First-principles data

- Al₂MgO₄ spinel, Feᵢ defect: r2SCAN (remark: a lower state may be missing) unpaired-spin count for q = +3 5, unpaired-spin count for q = +2 4, unpaired-spin count for q = +1 3, unpaired-spin count for q = 0 2, unpaired-spin count for q = -1 1, m_loc(Fe), q = +3, PAW-sphere projection 4.08 Bohr magnetons
- α-AlF₃, Agᵢ defect: r2SCAN (remark: the spin is unsure; a lower state may be missing; the guest may have taken a host atom's site) unpaired-spin count for q = -1 0.0